Simulation summary

CdGeSb2Se5 in P3m1, +1% biaxial strain in the (0001) plane, other dimensions held by rev-vdW-DF2 -> E(ε) − E(0) 1.610 meV/atom, ⟨σ∥⟩ (tension positive) 1.175 GPa